DFT results

We ran r2SCAN+rVV10 on Pb2CdF6 (I4/mmm) and found that its V/N is 15.0 Å^3/atom.

When tetragonal MoVN$_{2}$ (P4/mmm) (at 10 GPa) is calculated with GGA-PBEsol, the V/N is 9.0 Å^3/atom.